Task: estimate the r2SCAN+D4 result for a (001) slab of In₂P₄Sr₃ (Pnnm, No. 58) (film thickness 8.6 Å).
Answer: ionization potential 4.04 eV

Q: What does HSE06+D3(BJ) give for MnV2S6 (C2/m) (remark: doubtful)?
A: The calculated band gap is 0.00 eV.

Task: estimate the PBEsol result for Ca₃Ge₂O₈Pb (C2, No. 5).
Answer: density 4.961 g/cm³, mean distance to the nearest neighbour 1.938 Å, lattice constant a 6.376 Å, lattice constant b 10.11 Å, lattice constant c 6.997 Å and β of the conventional cell 116.9 °

Q: What does r2SCAN give for substitutional O on the N site (site 3 of 4) in CHf₂N (Pmm2, No. 25) (sublattice concentration 1/8)?
A: The substitution energy is -1.28 eV.

Q: What does LDA give for a (110) slab of AlMnPtTi (F4̄3m, No. 216) (film thickness 4.2 Å) (remark: doubtful)?
A: The net moment is 0.50 μB per atom.

Q: What does HSE06 give for a two-dimensional (2D) nanosheet of Hf₃PtS₈?
A: The calculated widest gap near the Fermi level is 2.077 eV and the calculated gap between filled and empty levels is 2.077 eV.

Task: estimate the r2SCANh result for a neutral native Se interstitial in Bi₃Sb₃Se₂Te₇ (P1, No. 1) (supercell of 30 atoms).
Answer: calculated widest gap near the Fermi level 0.949 eV and calculated gap between filled and empty levels 0.949 eV

Task: estimate the r2SCAN+SOC result for a (0001) slab of Ir₂Pt (P3̄m1, No. 164) (film thickness 6.7 Å).
Answer: surface energy 2.70 J/m²

Q: What does PET-OMat-S (machine-learned potential) give for a neutral Co monovacancy (next to 2 Al and 10 Co) in AlCo₅ (P6̄2m, No. 189) (36-atom supercell, Al-rich conditions)?
A: The defect formation energy is 1.41 eV.

Q: What does r2SCAN give for ordered Ta₇Si₀.₅Ge₀.₅ (Cmmm, No. 65)?
A: The density of states within about 0.4 eV of the Fermi level is 0.893 states/eV per atom and the energy of mixing from Ta7Ge and Ta7Si in the I4/mmm structure is 0.248 meV/atom.

Q: What does r2SCAN give for the (100) surface of AuAg4In (C2/m) (4.3 Å film) (remark: doubtful)?
A: The density of states within about 0.2 eV of the Fermi level is 0.353 states/eV per atom.

Task: estimate the HSE06 result for Sn6Te5 (C2/m).
Answer: density of states within about 0.4 eV of the Fermi level 0.345 states/eV per atom